Computed values

NaCl-type lanthanum monosulfide by PBE → enthalpy of formation -2.17 eV atom⁻¹ [lab value: formation enthalpy = -456 kJ/mol (298 K)]
SrTiNi2Sb2 in R3m by vdW-DF-cx → enthalpy of formation -0.60 eV atom⁻¹
Ru2FePb in Fm-3m, No. 225 by SevenNet-l3i5 (machine-learned potential) → enthalpy of formation 0.37 eV atom⁻¹
BaFe3Mn4O12 in Im-3, No. 204 by PBE+U → enthalpy of formation -1.88 eV atom⁻¹
La3ScO6 in P3m1, No. 156 by LDA → enthalpy of formation -3.73 eV atom⁻¹
NbNiCuAl in P4mm by LAK (remark: doubtful: it includes the strain energy of another functional's geometry) → enthalpy of formation -0.23 eV atom⁻¹
Pb2SiN2Cl2 in C2/m by rVV10 (remark: doubtful: it includes the strain energy of another functional's geometry) → enthalpy of formation -0.48 eV atom⁻¹
GeGa2Sb2Te7 in P3m1, No. 156 by r2SCAN (remark: doubtful: it includes the strain energy of another functional's geometry) → enthalpy of formation -0.13 eV atom⁻¹
Na2TaNbO6 in C2, No. 5 by MACE-MPA-0 (machine-learned potential) → enthalpy of formation -2.65 eV atom⁻¹
silver metavanadate (AgVO3) in Fd-3m, No. 227 by r2SCAN → enthalpy of formation -1.69 eV atom⁻¹
CoNiPbS4 in Cm, No. 8 by r2SCAN (remark: doubtful: it includes the strain energy of another functional's geometry) → enthalpy of formation -0.29 eV atom⁻¹
WSeTe, sheet by r2SCAN → enthalpy of formation -0.30 eV atom⁻¹
scandium aluminate (ScAlO3) in R32, No. 155 by LDA (remark: doubtful: it includes the strain energy of another functional's geometry) → enthalpy of formation -3.57 eV atom⁻¹
CdGeN2 in P21/c by PBE → enthalpy of formation 0.13 eV atom⁻¹
AgLiTa2O6 in Cmmm by SevenNet-0 (machine-learned potential) → enthalpy of formation -2.33 eV atom⁻¹
Ga6P5As in P3m1 by PBEsol → enthalpy of formation -0.38 eV atom⁻¹